1. ordered In0.5Ga0.5S, 2D sheet, ε_xx = +1%, other strain components zero, x ∥ shortest lattice vector: DFT (PBE) conduction band minimum below the vacuum level 4.50 eV
2. tungsten disulfide (WS2), 2D sheet: DFT (PBEsol) conduction band minimum below the vacuum level 3.76 eV
3. tungsten diselenide (WSe2), 2D sheet: PBE0@PBE conduction band minimum below the vacuum level 2.82 eV
4. Zr3Se5S, sheet, on the lattice of Sn3Se5S: HSE03 conduction band minimum below the vacuum level 4.92 eV
5. MgCdCl4, sheet, -0.75% biaxial strain in its plane: HSE06@PBE conduction band minimum below the vacuum level 3.07 eV
6. ordered InTe0.5Se0.5, 2D sheet, biaxially strained in plane by +1%: HSE06 hybrid DFT conduction band minimum below the vacuum level 3.60 eV
7. germanium selenide (GeSe), 2D sheet: DFT (PBEsol) conduction band minimum below the vacuum level 3.42 eV
8. Al6Se5S, 2D sheet, biaxially strained in plane by +2%: DFT-LDA conduction band minimum below the vacuum level 4.01 eV
9. lead bismuth telluride PbBi2Te4, 2D sheet: LAK conduction band minimum below the vacuum level 4.25 eV
10. ZrSnS4, sheet: revPBE conduction band minimum below the vacuum level 6.18 eV
11. Mo2Se3S, sheet: DFT (PBE) (remark: doubtful) conduction band minimum below the vacuum level 4.08 eV
12. tin platinum sulfide SnPtS4, 2D sheet: DFT-LDA conduction band minimum below the vacuum level 5.11 eV
13. ScTeCl, 2D sheet, biaxially strained in plane by +2%: HSEsol (remark: doubtful) conduction band minimum below the vacuum level 3.28 eV
14. ordered In0.75Ga0.25Se, 2D sheet, biaxially strained in plane by +4%: DFT (PBEsol) conduction band minimum below the vacuum level 4.82 eV
15. tellurium monoiodide (TeI), 2D sheet, biaxially strained in plane by -0.75%: r2SCAN meta-GGA conduction band minimum below the vacuum level 4.49 eV
16. ordered WTe1.5S0.5, 2D sheet: DFT-LDA (remark: doubtful) conduction band minimum below the vacuum level 4.01 eV
17. BiSbS3, 2D sheet: PBE+D3(BJ) conduction band minimum below the vacuum level 5.24 eV
18. Al2S2Se, sheet: DFT (PBE) conduction band minimum below the vacuum level 3.47 eV
19. indium gallium selenide InGaSe3, 2D sheet, +2% in-plane uniaxial strain perpendicular to the shortest lattice vector, other dimensions fixed: DFT-LDA (remark: doubtful) conduction band minimum below the vacuum level 6.18 eV
20. ScSb3Se2Te4, sheet, +1.2% uniaxial strain in its plane, at right angles to a shortest lattice vector: DFT (PBEsol) (remark: doubtful) conduction band minimum below the vacuum level 4.19 eV
21. germanium monosulfide (GeS), 2D sheet, uniaxial Δa/a_0 = +0.75%, with a the shortest lattice vector: PBE+D3 conduction band minimum below the vacuum level 3.32 eV
22. BiSb3Se3Te3, sheet, +3% uniaxial strain in its plane, at right angles to a shortest lattice vector: DFT (PBEsol) (remark: doubtful) conduction band minimum below the vacuum level 4.92 eV
23. zirconium disulfide (ZrS2), 2D sheet, ε_xx = +1.5%, other strain components zero, x ∥ shortest lattice vector: SCAN conduction band minimum below the vacuum level 5.24 eV
24. SnMgO2, sheet: r2SCAN+rVV10 conduction band minimum below the vacuum level 2.83 eV